With r2SCAN meta-GGA, we obtain for Cu4NaSe2S2 (space group P3m1) a formation energy of -0.43 eV per atom.